DFT results

crystal	symmetry	case	method	length of the most stretched Au–Au bond at 0% shear strain [Å]	length of the most stretched Au–Au bond at 1.4% shear strain [Å]	length of the most stretched Au–Au bond at 3.5% shear strain [Å]	length of the most stretched Au–Au bond at 7% shear strain [Å]
Au	Fm-3m	under (111)[-1-12] shear, all other stress components relaxed	r²SCAN	2.917	2.926	2.941	2.979